{"formula": "antifluorite AsRh2", "xc": "the relaxation of a second structure type (r2SCAN)", "Eg^DFT (rutile phase) [eV]": 0.00}